When Nb8Rh(110) surface [I4/mmm, #139] (13.7 Å thick) is calculated with LDA, the density of states within about 0.2 eV of the Fermi level is 0.943 states/eV per atom. When CoPt2(10-10) surface [P-62m, #189] (12.6 Å thick) is calculated with GGA-PBEsol, the density of states within about 0.2 eV of the Fermi level is 1.181 states/eV per atom, the spin polarisation near the Fermi level is -59.91 % and the largest spin moment on one atom is 2.077 μB. When Mg3IrGa3Ge2(10-10) surface [P-62m, #189] (17.7 Å thick) is calculated with GGA-PBEsol, the density of states within about 0.2 eV of the Fermi level is 0.358 states/eV per atom. When CaNbBi2O8(010) surface [Cmmm, #65] (7.1 Å thick) is calculated with HSE06, the density of states within about 0.2 eV of the Fermi level is 0.150 states/eV per atom. When Ag7Cu(110) surface [P4/mmm, #123] (8.1 Å thick) is calculated with r²SCAN (remark: doubtful), the density of states within about 0.2 eV of the Fermi level is 0.324 states/eV per atom. When the (10-10) surface of Ti6ZnAs2 [P-62m] (17.8 Å film) is calculated with GGA-PBEsol, the density of states within about 0.2 eV of the Fermi level is 1.008 states/eV per atom. When the (100) surface of CaRhNiSi2 [I-4m2] (4.0 Å film) is calculated with LDA, the density of states within about 0.2 eV of the Fermi level is 0.569 states/eV per atom. When a sheet of TiVPtSe6 [Cm] (1 layer) is calculated with HSE06+D3(BJ) (remark: doubtful: the run may have ended in a false, metastable or unconverged electronic or spin state), the density of states within about 0.2 eV of the Fermi level is 0.159 states/eV per atom, the spin polarisation near the Fermi level is 29.47 % and the largest spin moment on one atom is 1.605 μB.